Computed values

AgAl2O2(AsO4) in C2/c | r2SCAN + SOC | r2SCAN+SOC band gap: 2.56 eV
LaYPd6 in P4/mmm | r2SCAN | volume-normalised absorption cross-section of a small spherical particle in water over 400–700 nm: 8.7 μm²/μm³ | volume-normalised absorption cross-section of a small spherical particle in water over 700–1350 nm: 6.0 μm²/μm³
Lu3Ni8Al in P63/mmc | r2SCAN | average volume of lutetium atoms by Bader partitioning: 14.1 Å3 | average volume of nickel atoms by Bader partitioning: 14.6 Å3 | average volume of aluminum atoms by Bader partitioning: 7.5 Å3
KLiUS3 in Cmcm | r2SCAN | ΔEf: -1.74 eV per atom
CaLaON in P4/mmm | r2SCAN | Vzz at the Ca nucleus: -4.27 ×10²¹ V/m² | η of the EFG at Ca: 0.00 | size of the Ca NMR quadrupolar coupling CQ: 4.21 MHz | highest-frequency Ca NQR line: 0.903 MHz | Vzz at the La nucleus: 9.71 ×10²¹ V/m² | η of the EFG at La: 0.00
Sr2IrAl2 in R-3m | r2SCAN | minimum Ir–Al interatomic distance: 2.53 Å | minimum Sr–Al interatomic distance: 3.29 Å
Ca5Ir2Zn5 in C2/m | r2SCAN | volume-normalised absorption cross-section of a small spherical particle in water over 400–700 nm: 24 μm²/μm³ | volume-normalised absorption cross-section of a small spherical particle in water over 700–1350 nm: 7.7 μm²/μm³
CsCl2 in I4/mmm | r2SCAN+rVV10 | average volume of cesium atoms by Bader partitioning: 38.1 Å3 | average volume of chlorine atoms by Bader partitioning: 32.9 Å3
C6H6Cl2CuN4 in P21 | r2SCAN+rVV10 | hole eff. mass (a direction): 4.9 m0
Tl2TiSb2Se6 in C2/m | r2SCAN+rVV10 | minimum Ti–Se interatomic distance: 2.59 Å | minimum Sb–Se interatomic distance: 2.82 Å | minimum Tl–Se interatomic distance: 3.18 Å
RhBiP in P21/c | r2SCAN | Rh 4d PDOS per atom integrated over occupied states: 8.3 | occupied Rh 4d band centre relative to EF: -3.37 eV | Bi 6s PDOS per atom integrated over occupied states: 1.8 | occupied Bi 6s band centre relative to EF: -11.13 eV | Bi 6p PDOS per atom integrated over occupied states: 3.0 | occupied Bi 6p band centre relative to EF: -3.25 eV
Na2Ca3Cl8 in C2/m | r2SCAN+rVV10 | stiffness coefficient c46: 1.8 GPa